[r2SCAN+rVV10] tetragonal Ta2Se (001) grown on cubic ZnSe (110) (remark: this method failed a lab check: work of separation): work of separation W_sep = 0.286 J m-2
[r2SCAN+rVV10] TiAl (101)–HfO2 (001) (tetragonal zirconia type) interface (remark: this method failed a lab check: a work of adhesion's change between two substrates): work of separation W_sep = 1.87 J m-2, adhesion work (no more than twice the surface energy of the metal) = 1.87 J m-2, equilibrium contact angle = 94.9 °